| Formula | Symmetry | System | Functional | Result |
|---|---|---|---|---|
| tetragonal Sc2Zn2Sn(100) | No. 127 | t_film = 6.8 Å | r2SCAN+SOC | electron work function 3.52 eV |
| monoclinic Co3Pd3HfGe4 | No. 6 | - | rMS-RPBEl | DOS within ~0.4 eV of EF 0.569 states/eV per atom |